Ta2Al4C5 in R-3m
functional: r²SCAN, harmonic
lowest optical phonon frequency ω_opt(Γ) in r2SCAN (< 0 if imaginary): 104 cm-1
r2SCAN frequency of the highest-lying Γ phonon before the LO-TO correction: 843 cm-1
lowest wavenumber of the cell-doubling phonons calculated with r2SCAN (negative if imaginary): 42 cm-1
largest imaginary phonon frequency (r2SCAN, given as negative, 0 if none): 0 cm-1
ω_max (r2SCAN): 849 cm-1
mode-averaged phonon frequency ω_avg from the r2SCAN meta-GGA: 443 cm-1

W3Si4 in I4/mmm
functional: r²SCAN, harmonic
lowest optical phonon frequency ω_opt(Γ) in r2SCAN (< 0 if imaginary): 131 cm-1
r2SCAN frequency of the highest-lying Γ phonon before the LO-TO correction: 445 cm-1
lowest wavenumber of the cell-doubling phonons calculated with r2SCAN (negative if imaginary): 73 cm-1
largest imaginary phonon frequency (r2SCAN, given as negative, 0 if none): 0 cm-1
ω_max (r2SCAN): 445 cm-1
mode-averaged phonon frequency ω_avg from the r2SCAN meta-GGA: 264 cm-1

Y3GeN2 in P63/mmc
functional: r²SCAN+rVV10, harmonic
lowest optical phonon frequency ω_opt(Γ) in r2SCAN (< 0 if imaginary): 54 cm-1
r2SCAN frequency of the highest-lying Γ phonon before the LO-TO correction: 488 cm-1
lowest wavenumber of the cell-doubling phonons calculated with r2SCAN (negative if imaginary): 20 cm-1
largest imaginary phonon frequency (r2SCAN, given as negative, 0 if none): 0 cm-1
ω_max (r2SCAN): 496 cm-1
mode-averaged phonon frequency ω_avg from the r2SCAN meta-GGA: 247 cm-1

Y5Se3 in Pnma
functional: r²SCAN, harmonic
lowest optical phonon frequency ω_opt(Γ) in r2SCAN (< 0 if imaginary): 38 cm-1
r2SCAN frequency of the highest-lying Γ phonon before the LO-TO correction: 233 cm-1
lowest wavenumber of the cell-doubling phonons calculated with r2SCAN (negative if imaginary): 18 cm-1
largest imaginary phonon frequency (r2SCAN, given as negative, 0 if none): 0 cm-1
ω_max (r2SCAN): 240 cm-1
mode-averaged phonon frequency ω_avg from the r2SCAN meta-GGA: 127 cm-1